Computed values

compound	symmetry	functional	remark	energy of mixing from BeAg2SiTe4 and BeAg2SiSe4 in the I-4 structure [meV/atom]
BeAg2SiTe2Se2	C2	WC	doubtful: it includes the strain energy of another functional's geometry	14.96